Simulation summary

PBEsol on rescaled r²SCAN geometries predicts that a freestanding 4.12 nm (0001) film of tungsten carbide (WC) (P$\bar{6}$m2) (29 atomic planes, top and bottom surfaces terminated by tungsten) has a Fermi-level DOS per atom of 0.162 states/(eV atom).